Simulation summary

antifluorite Ca$_{2}$Ge, interstitial hydrogen atom, optimal growth conditions for forming the defect
functional: r2SCAN with HSE06 band edges
remark: further charges may be stable
formation energy (E$_{F}$ = E$_{g}$/2): 0.58 eV

Sr3Ga3Al in C2/m, (010) surface, ending in Sr3Ga3Al over Sr3Ga3Al
functional: r2SCAN
mean tensile surface stress (τ$_{11}$ + τ$_{22}$)/2: 0.4 N/m